- RhSn12Ge2SbO32 in Fmmm, No. 69: HSE06 volume per atom 11.6 Å^3/atom
- Cs2La2Ti3O10 in I4/mmm, No. 139: r2SCAN volume per atom 14.6 Å^3/atom